Computed values

formula; space group; method; calculated band-gap energy [eV]
GdCuOTe; P4/nmm, no. 129; HSE; 2.1